{"compound": "α-cristobalite SiO2(101) with 4.9 single silanols per nm²", "system": "surface O atom (bonded to Si, and to Ga of the adsorbate; 0.3 Å below the adsorbate-free surface's top heavy atom) beside the adsorbed product of the step O-GaEt2* → O-GaHEt* + CH2=CH2 (earlier: GaEt3 binds at O-H and loses Et as C2H6), coverage 0.61 per nm²", "method": "r2SCAN ΔSCF on r2SCAN+rVV10 geometries", "remark": "its lab check passed, but had no case like this; the product may have lower forms", "BE(O 1s) relative to E_vac of the surface prior to adsorption (single-line experimental calibration) [eV]": 536.39, "binding energy offset of the oxygen 1s photoemission peak from the substrate's own peak [eV]": -1.58, "initial-state O 1s chemical shift referenced to the substrate signal [eV]": -1.17, "final-state term of ΔEB(O 1s) relative to the substrate peak [eV]": -0.41}
{"compound": "hydroxylated hexagonal La₂O₃(0001) surface at a coverage of 10.0 OH nm⁻²", "system": "surface O atom (bonded to H and 3 La, and to Zr of the adsorbate; donating an H bond to O; 0.1 Å below the adsorbate-free surface's top heavy atom) beside the adsorbed product of the step O-Zr(NMe2)3* + H2O → O-Zr(NMe2)2(OH)* + HNMe2 (earlier: Zr(NMe2)4 binds at O-H and loses NMe2 as HNMe2), coverage 0.83 per nm²", "method": "r2SCAN ΔSCF on r2SCAN+rVV10 geometries", "remark": "its lab check passed, but had no case like this; one of several forms of this termination; the surface is metastable, as it has a lower form; the product may have lower forms; a little less sure, as it converged slowly", "BE(O 1s) relative to E_vac of the surface prior to adsorption (single-line experimental calibration) [eV]": 534.15}
{"compound": "hydroxylated β-Ga₂O₃(010) (5.8 terminal OH/nm², 5.8 bridging OH/nm²)", "system": "O atom (in C5H7O2; bonded to C; accepting 2 H bonds from O) of reacted acetylacetone (enol) (split into C5H7O2 (on Ga) and H (on O)), coverage 0.73 per nm²", "method": "HSE06 ΔSCF on r2SCAN+rVV10 geometries", "remark": "its lab check passed, but had no case like this; other products may be lower", "BE(O 1s) relative to E_vac of the surface prior to adsorption (single-line experimental calibration) [eV]": 536.78, "binding energy offset of the oxygen 1s photoemission peak from the substrate's own peak [eV]": 1.03}
{"compound": "hydroxylated anatase TiO₂(001) at a terminal OH coverage of 4.7 nm⁻²", "system": "O atom (bonded to H and P; donating an H bond to O; O-P 1.57 Å) of intact adsorbed BuPO3H2, coverage 0.78 per nm²", "method": "PBEsol ΔSCF on r2SCAN+rVV10 geometries", "remark": "its lab check passed, but had no case like this; the real surface's full reconstruction is left out", "BE(O 1s) relative to E_vac of the surface prior to adsorption (single-line experimental calibration) [eV]": 538.39, "binding energy offset of the oxygen 1s photoemission peak from the substrate's own peak [eV]": 2.71}
{"compound": "clean m-HfO₂(001)", "system": "surface O atom (bonded to 2 Hf, and to C of the adsorbate; level with the adsorbate-free surface's top heavy atom) beside intact adsorbed hexafluorobutadiene, coverage 0.95 per nm²", "method": "PBEsol ΔSCF on r2SCAN+rVV10 geometries", "remark": "its lab check passed, but had no case like this; the surface is metastable, as it has a lower form; at best metastable, as a reacted form is lower; a bond of the surface opens", "BE(O 1s) relative to E_vac of the surface prior to adsorption (single-line experimental calibration) [eV]": 538.28, "binding energy offset of the oxygen 1s photoemission peak from the substrate's own peak [eV]": 2.09}
{"compound": "Si0.5Ge0.5(100)-(2×1), with one Cl on each dimer atom", "system": "O atom (bonded to Ru; one of 2 alike) of intact adsorbed RuO4, coverage 0.82 per nm²", "method": "PBEsol ΔSCF on r2SCAN+rVV10 geometries", "remark": "its lab check passed, but had no case like this; one random arrangement of the alloy; at best metastable, as a reacted form is lower; a bond of the surface opens; less sure, as electrons probably drifted into a level that the hole pulls down", "BE(O 1s) relative to E_vac of the surface prior to adsorption (single-line experimental calibration) [eV]": 536.06}
{"compound": "(0001)-oriented wurtzite-phase ZnO, surface-hydroxylated to 5.6 bridging OH groups/nm²", "system": "O atom (bonded to H and C, and to Zn of the surface; donating an H bond to O) of intact adsorbed iPrOH, coverage 0.92 per nm²", "method": "HSE06 ΔSCF on r2SCAN+rVV10 geometries", "remark": "the slab has an unscreened polarization field; the slab's own field lowers the top's lines by roughly 0.2 eV against the substrate's; at best metastable, as a reacted form is lower; a bond of the surface opens", "BE(O 1s) relative to E_vac of the surface prior to adsorption (single-line experimental calibration) [eV]": 535.28, "binding energy offset of the oxygen 1s photoemission peak from the substrate's own peak [eV]": 2.17}
{"compound": "β-Si3N4(0001) with 6.0 Si-H and 6.0 NH per nm²", "system": "O atom (in OH; bonded to H, and to Si of the surface; donating an H bond to N) of reacted O3 (split into OH (with H from the slab, on Si), O (on Si) and O (on N)), coverage 0.67 per nm²", "method": "PBEsol ΔSCF on r2SCAN+rVV10 geometries", "remark": "its lab check passed, but had no case like this; other products may be lower", "BE(O 1s) relative to E_vac of the surface prior to adsorption (single-line experimental calibration) [eV]": 536.50}
{"compound": "pristine aluminum (111) substrate", "system": "O atom (in CO; bonded to C; O-C 1.14 Å) of the adsorbed product of the step Co(C5H5)(CO)* → Co(C5H5)* + CO* (earlier: CoCp(CO)2 dissociates at its bond to CO), coverage 0.91 per nm²", "method": "RPBE ΔSCF on r2SCAN+rVV10 geometries", "remark": "its lab check passed, but had no case like this; the product may have lower forms", "O 1s binding energy (referenced to the Fermi level, calibrated to one measured line) [eV]": 532.59}
{"compound": "OH-terminated α-Al₂O₃(11̄02) with terminal and bridging OH densities of 4.1 and 4.1 nm⁻², respectively", "system": "O atom (bonded to H and C, and to Al of the surface; donating an H bond to O) of intact adsorbed acetic acid, coverage 0.82 per nm²", "method": "PBEsol ΔSCF on r2SCAN+rVV10 geometries", "remark": "a bond of the surface opens", "BE(O 1s) relative to E_vac of the surface prior to adsorption (single-line experimental calibration) [eV]": 537.67, "binding energy offset of the oxygen 1s photoemission peak from the substrate's own peak [eV]": 1.80}